Simulation summary

Ti2HfCN2 (I4/mmm) by PET-OMat-S (machine-learned potential) => formation energy -1.47 eV per atom
wurtzite ZnTe (P63mc) by DFT (PBEsol) => density 5.739 g/cm³, mean distance to the nearest neighbour 2.626 Å, lattice constant a 4.279 Å, lattice constant c 7.043 Å, mean distance from the Zn site to its 4 nearest neighbours 2.627 Å; vs expt.: a = 4.31, c = 7.09 Å (wurtzite, 298 K); ZnTe (F-43m): density 5.72 g/cm³
alpha-MgH2 (P42/mnm) by DFT-LDA (remark: doubtful: it includes the strain energy of another functional's geometry) => energy relative to the Pbcn structure 2.18 meV/atom
InGaPAs (Pm) by HSE06@PBE => calculated band gap 1.04 eV
W3MoS2Se6 (P3m1) by PBE+D3(BJ) => calculated band gap 0.51 eV
InAl2As2Bi (P3m1) by r2SCAN meta-GGA => density of states within about 0.2 eV of the Fermi level 0.105 states/eV per atom, shear modulus (Hill average) 25.38 GPa, Young's modulus (Hill average) 65.98 GPa, elastic constant C11 89.89 GPa, elastic constant C12 37.13 GPa, elastic constant C13 32.70 GPa
AlTaO4 (C2/m), uniaxial strain ε = +3% along [010] by DFT (PBE) => longest distance from Al to its first shell of neighbours 2.009 Å, mean transverse strain -0.717 %
CaTi4O8 (R-3m) by DFT (PBE) (remark: doubtful: it includes the strain energy of another functional's geometry) => formation energy -2.94 eV per atom